Calculated properties

| Formula | Space group | Case | Method | Result |
|---|---|---|---|---|
| InMgKS3 | Cmcm | - | vdW-DF3-opt2 | volume 24.7 Å³ per atom |
| Al4Ag12Mg13Ge16 | I-43m | - | GGA-PBEsol | density 5.18 g/cm³; energy above competing phases 160 meV/atom; states at Fermi level 0.40 per eV per atom |
| CdGeO3 perovskite | Pnma | - | r²SCAN | bulk modulus 216 GPa |
| OsSb3 | Im-3 | - | r²SCAN | theoretical band gap 0.00 eV |
| Mo5Sc4C9 | P-6m2 | - | r²SCAN | magnetic moment 0.00 μB per atom |
| CsPbSb | P63mc | temperature: 600, bands: hse06, carriers: holes, doping: 19 | strained cells' stresses (r2SCAN+rVV10) | longitudinal modulus, as AMSET was given it 37 GPa |
| (10-2)-oriented In2AgNaSe4 surface | P2/c | - | r2SCAN+rVV10 | surface energy 0.52 J/m² |
| tungsten oxytetrachloride | I4 | - | HSE06 | theoretical band gap 2.90 eV |